First-principles data

Sc2AgP2O (C2/m), on the lattice of La2AgP2O by DFT-r2SCAN → mean NN distance 2.273 Å, average distance from the Sc site to the atoms in its nearest-neighbour shell 2.160 Å
tetragonal Ni2 Pd1 Pt1 (#123), on the lattice of FePtNi2 by DFT-r2SCAN → mean NN distance 2.588 Å, ⟨d⟩ from the Pd site to its 12 NNs 2.588 Å
Ga7P2As2Sb3 (I-4m2), on the lattice of In7P2As2Sb3 by DFT-r2SCAN → mean NN distance 2.677 Å, ⟨d⟩ from the Ga site to its 4 NNs 2.705 Å
Rb2PbCd2Te4 (C2/m), on the lattice of Rb2PbCd2Se4 by DFT-HSE06 → mean NN distance 2.976 Å, average distance from the Te site to the atoms in its nearest-neighbour shell 2.826 Å
rhombohedral Cu2 La1 Pt1 (#160), on the lattice of LaNiCu2 by DFT-r2SCAN → mean NN distance 2.571 Å, ⟨d⟩ from the Pt site to its 10 NNs 2.749 Å
orthorhombic Ag2 Hg1 S2 Se2 Sn1 (#42), +2.4% biaxial strain in the (001) plane, other dimensions held by DFT-r2SCAN → mean NN distance 2.545 Å, shortest bond length from Hg to its first coordination sphere 2.679 Å, maximum first-shell bond length around mercury 2.712 Å
monoclinic ordered SnS1.5Te0.5 (#6), on the lattice of W2S3Te by r²SCAN+D3(BJ) → mean NN distance 2.438 Å, ⟨d⟩ from the Sn site to its 6 NNs 2.820 Å
tetragonal Ca1 Lu1 Zn1 (#107), on the lattice of CaLaZn by DFT-r2SCAN → mean NN distance 3.130 Å, ⟨d⟩ from the Lu site to its 4 NNs 3.015 Å
L12 TaCo3 (#221), +1.5% biaxial strain in the (001) plane, other dimensions held by DFT-r2SCAN → mean NN distance 2.565 Å, shortest bond length from Co to its first coordination sphere 2.565 Å, maximum first-shell bond length around cobalt 2.584 Å
trigonal C2 Zr3 (#164), +1.5% biaxial strain in the (11-20) plane, other dimensions held by DFT-r2SCAN → mean NN distance 2.293 Å, shortest bond length from C to its first coordination sphere 2.264 Å, maximum first-shell bond length around carbon 2.422 Å
ZrAl3-type Pd3In (I4/mmm), +2% biaxial strain in the (100) plane, other dimensions held by DFT-r2SCAN → mean NN distance 2.822 Å, shortest bond length from In to its first coordination sphere 2.820 Å, maximum first-shell bond length around indium 2.919 Å
tetragonal Mg1 O3 Zn2 (#119), +2% biaxial strain in the (001) plane, other dimensions held by DFT-r2SCAN → mean NN distance 1.997 Å, shortest bond length from O to its first coordination sphere 1.990 Å, maximum first-shell bond length around oxygen 2.008 Å
wolframite InTaO4 (P2/c), +1% uniaxial strain along [010], other dimensions held by DFT-r2SCAN → mean NN distance 1.966 Å, shortest bond length from Ta to its first coordination sphere 1.895 Å, maximum first-shell bond length around tantalum 2.134 Å
rock-salt cadmium sulfide, +2% biaxial strain in the (001) plane, other dimensions held by DFT-r2SCAN → mean NN distance 2.730 Å, shortest bond length from S to its first coordination sphere 2.730 Å, maximum first-shell bond length around sulfur 2.784 Å
Au2AgSn (Pm), on the lattice of Au2InSn by DFT-PBEsol → mean NN distance 2.779 Å, ⟨d⟩ from the Ag site to its 7 NNs 2.926 Å
tetragonal Al2 Ga1 P2 Sb1 (#119), +3% biaxial strain in the (001) plane, other dimensions held by DFT-r2SCAN → mean NN distance 2.487 Å, shortest bond length from P to its first coordination sphere 2.452 Å, maximum first-shell bond length around phosphorus 2.462 Å
Hg2AlBiO6 (R3), on the lattice of Cd2AlBiO6 by DFT-r2SCAN → mean NN distance 1.989 Å, ⟨d⟩ from the Hg site to its 6 NNs 2.394 Å
tetragonal B1 La1 Ru2 Si2 (#123), on the lattice of LaRu2Al2B by DFT-r2SCAN → mean NN distance 2.389 Å, ⟨d⟩ from the Si site to its 6 NNs 2.671 Å
tetragonal CdCN2 (cadmium cyanamide) (#122), on the lattice of ZnCN2 by DFT-r2SCAN → mean NN distance 1.441 Å, ⟨d⟩ from the Cd site to its 4 NNs 2.176 Å
rhombohedral Ca3 S8 Sn1 Sr3 (#166), +3% uniaxial strain along [11-20], other dimensions held by DFT-r2SCAN → mean NN distance 2.774 Å, shortest bond length from S to its first coordination sphere 2.614 Å, maximum first-shell bond length around sulfur 3.025 Å
Ta4NbW (C2/m), +1.6% biaxial strain in the (010) plane, other dimensions held by DFT-r2SCAN → mean NN distance 2.824 Å, shortest bond length from Nb to its first coordination sphere 2.861 Å, maximum first-shell bond length around niobium 2.871 Å
rhombohedral ordered PbS0.2Se0.8 (#160), on the lattice of Hg5SSe4 by DFT-r2SCAN → mean NN distance 2.733 Å, ⟨d⟩ from the Pb site to its 4 NNs 2.756 Å
monoclinic Ag1 In1 Mg1 Te3 (#8), on the lattice of MgAgGaTe3 by DFT-HSE06 → mean NN distance 2.726 Å, ⟨d⟩ from the In site to its 4 NNs 2.768 Å
orthorhombic Al6 In1 P7 (#44), on the lattice of InGa6P7 by DFT-r2SCAN → mean NN distance 2.372 Å, ⟨d⟩ from the Al site to its 4 NNs 2.368 Å